Computed values

| Compound | Space group | Theory | Cell volume per atom [Å3/atom] |
|---|---|---|---|
| HfZr2Co | Cmc2_1 | DFT (PBEsol) | 18.9 |